Computed values

We ran HSE06 on Zr at the Ga position (Zr_Ga) in GaAs (charge 0, spin 1/2, about D2 symmetry, nucleus: As with 3 Ga at 2.44 to 2.45 Å and 1 Zr at 2.61 Å, 2.61 Å from the atom with the most spin, mean of 4 alike) (remark: the isotropic part lacks core polarization; in a test radical the isotropic part was over 25% off the all-electron value) and found that its ⁷⁵As principal hyperfine coupling constant of smallest magnitude is -39.8 MHz, its ⁷⁵As A-tensor principal value (second largest in magnitude) is -44.5 MHz and its arsenic-75 hyperfine tensor eigenvalue with the largest absolute value is -49.8 MHz.